When the (1 1 1) surface of Ti2Rh6B [No. 225] (slab thickness = 18.0 Å) is calculated with GGA-PBEsol, the density of states within about 0.2 eV of the Fermi energy is 0.729 states/eV per atom.